## monoclinic Ba3 O6 Ru1 in P2₁/c
r²SCAN results
remark: has imaginary modes; without LO-TO splitting
top zone-centre optical mode: 703 cm^-1

## cubic Ge3 La4 in I4̄3d
r²SCAN results
per-axis rms displacement of La atoms from equilibrium at 0 K: 0.039 Å
per-axis rms displacement of Ge atoms from equilibrium at 0 K: 0.046 Å

## BaZnMnTe3 in Cmcm
r2SCAN+rVV10 results
per-axis rms displacement of Ba atoms from equilibrium at 298 K: 0.131 Å
per-axis rms displacement of Zn atoms from equilibrium at 298 K: 0.122 Å
per-axis rms displacement of Mn atoms from equilibrium at 298 K: 0.140 Å
per-axis rms displacement of Te atoms from equilibrium at 298 K: 0.116 Å

## trigonal Ba5 Nb4 O15 in P3̄m1, temperature: 600 K
r²SCAN results
cubic force at classical thermal amplitudes (% of harmonic): 21
percent of heat-carrying phonon scattering due to four-phonon processes: 16
coherences' conductivity κ_C as a percentage of total lattice thermal conductivity: 42

## trigonal Pt2 Se3 Tl1 in P3̄m1, n-type conduction
r2SCAN + spin-orbit coupling results
remark: The undoped crystal's own electrons and holes change the coefficient by 10 μV/K or more up to 10¹⁸ per cm³ at 600 K and up to 10¹⁹ at 900 K, and the second set's often at heavier doping and lower temperature too. Those values hang on the gap, and on giving electrons and holes the same relaxation time. r2SCAN usually makes a gap too narrow. HSE06 gives these bands a gap of 0.92 eV
highest power factor normalised by the relaxation time at 300 K: 26 ×10¹⁰ W/(m K² s)
highest power factor normalised by the relaxation time at 600 K: 54 ×10¹⁰ W/(m K² s)
highest power factor normalised by the relaxation time at 900 K: 71 ×10¹⁰ W/(m K² s)

## monoclinic Cu2 Hf1 Te3 in C2/m
HSE06 + spin-orbit coupling results
Seebeck coefficient S of the undoped material at 300 K along the principal axis of lowest conductivity: 212 uV/K
Seebeck coefficient S of the undoped material at 600 K along the principal axis of lowest conductivity: 205 uV/K
Seebeck coefficient S of the undoped material at 900 K along the principal axis of lowest conductivity: 192 uV/K

## orthorhombic Cu1 Rb1 S4 Y2 in Cmcm
r²SCAN results
max. phonon frequency: 338 cm^-1
maximum longitudinal phonon frequency at the Gamma point: 338 cm^-1
phonon band center: 178 cm^-1
Debye temperature from the mean lattice vibrational frequency: 341 K
largest phonon DOS gap: 0 cm^-1
ZPVE: 33.1 meV per atom

## monoclinic Eu1 F1 Mo1 O4 in P2₁/c, temperature: 300 K
r²SCAN results
lattice thermal conductivity along the a axis within a single 100 nm grain: 1.8 W/m-K
phonon thermal conductivity in the b direction inside one 100 nm grain: 1.4 W/m-K
κ_L ∥ c (within one 100 nm grain): 2.1 W/m-K

## triclinic Ag2 Ba1 F8 Zn1 in P1̄, temperature: 300 K
r²SCAN results
cubic force at classical thermal amplitudes (% of harmonic): 24
percent of heat-carrying phonon scattering due to four-phonon processes: 12
coherences' conductivity κ_C as a percentage of total lattice thermal conductivity: 20

## alpha′-gallium sesquisulfide in Cc, n-type conduction
HSE06 + spin-orbit coupling results
highest power factor normalised by the relaxation time at 300 K: 5.0 ×10¹⁰ W/(m K² s)
highest power factor normalised by the relaxation time at 600 K: 19 ×10¹⁰ W/(m K² s)
highest power factor normalised by the relaxation time at 900 K: 35 ×10¹⁰ W/(m K² s)

## tetragonal Ag1 Cu2 S4 Ta1 in P4̄2m
r²SCAN results
remark: signs depend on the cell's orientation
lattice-mediated part of the Pockels coefficient r63: -0.11 pm/V
lattice-mediated part of the Pockels coefficient r41: -0.37 pm/V

## rhombohedral Bi1 Sc1 Se3 in R3m, temperature: 300 K
r2SCAN+rVV10 results
lattice thermal conductivity along the a axis within a single 100 nm grain: 2.9 W/m-K
phonon thermal conductivity in the b direction inside one 100 nm grain: 2.9 W/m-K
κ_L ∥ c (within one 100 nm grain): 0.47 W/m-K

## monoclinic N3 Sc1 W1 in P2₁/m, n-type conduction
HSE06 + spin-orbit coupling results
absolute Seebeck coefficient S(T = 600 K) at doping level N = 1e+18 cm⁻³: -565 uV/K
absolute Seebeck coefficient S(T = 600 K) at doping level N = 1e+19 cm⁻³: -368 uV/K
absolute Seebeck coefficient S(T = 600 K) at doping level N = 1e+20 cm⁻³: -189 uV/K
absolute Seebeck coefficient S(T = 600 K) at doping level N = 1e+21 cm⁻³: -96 uV/K

## orthorhombic B2 Ba1 Se4 in Cccm
HSE results
ε_∞: 5.08
real part of the refractive index: 2.25
birefringence δ: 0.197
normal-incidence reflectance below the band gap: 0.148
clamped-ion polarisability: 23.4 Å³ per formula unit

## Y2Cu2O5 in Pnma
r²SCAN results
average on-site force constant of Y: 216 N/m
average on-site force constant of Cu: 226 N/m
average on-site force constant of O: 181 N/m

## orthorhombic SrNbO₃, Sr 3d level, reference: strontium, in space group 225
r²SCAN results
Fermi-referenced E_B: 134.89 eV
shift in binding energy: 0.69 eV
initial-state term of the binding energy shift ΔE_B: -0.25 eV
screening correction to the initial-state core-level shift: 0.94 eV

## Ba4PtO6 in R-3c, at 300 K
r²SCAN results
lattice thermal conductivity along the a axis within a single 100 nm grain: 2.0 W/m-K
phonon thermal conductivity in the b direction inside one 100 nm grain: 2.0 W/m-K
κ_L ∥ c (within one 100 nm grain): 2.4 W/m-K

## PtSnO4 in I41md
r²SCAN results
ordinary refractive index: 2.507
refractive index for light polarized along the c axis: 2.627

## orthorhombic Ba1 In2 La2 S7 in Pbam
r²SCAN results
centre of the most intense infrared absorption band: 184 cm^-1
intensity of the strongest infrared line: 934 km/mol
IR intensity summed over all modes: 5499 km/mol
highest polar LO phonon frequency: 341 cm^-1

## TbOCl in P4/nmm, electrons
r2SCAN + spin-orbit coupling results
absolute Seebeck coefficient S(T = 900 K) at doping level N = 1e+18 cm⁻³: -627 uV/K
absolute Seebeck coefficient S(T = 900 K) at doping level N = 1e+19 cm⁻³: -431 uV/K
absolute Seebeck coefficient S(T = 900 K) at doping level N = 1e+20 cm⁻³: -261 uV/K
absolute Seebeck coefficient S(T = 900 K) at doping level N = 1e+21 cm⁻³: -178 uV/K

## tetragonal Ge4 Mn2 O12 Zr1 in P4/nbm
r2SCAN+U results
remark: without LO-TO splitting
top zone-centre optical mode: 848 cm^-1

## cubic Ag2 Gd1 In1 in Fm3̄m
r²SCAN results
average on-site force constant of Gd: 110 N/m
average on-site force constant of Ag: 50 N/m
average on-site force constant of In: 68 N/m

## monoclinic Cu2 Hg1 S1 Si1 Te3 in Cm
r2SCAN+rVV10 and r2SCAN results
maximum thickness-shear electromechanical coupling coefficient k²: 3.6 %
maximum e_31,f of a clamped film: 0.58 C/m2
highest piezoelectric harvester figure of merit: 2.4 GPa

## orthorhombic Ba1 Cu1 F1 O4 P1 in P2₁2₁2₁
r²SCAN results
per-axis rms displacement of Ba atoms from equilibrium at 0 K: 0.039 Å
per-axis rms displacement of Cu atoms from equilibrium at 0 K: 0.042 Å
per-axis rms displacement of P atoms from equilibrium at 0 K: 0.040 Å
per-axis rms displacement of O atoms from equilibrium at 0 K: 0.060 Å
per-axis rms displacement of F atoms from equilibrium at 0 K: 0.065 Å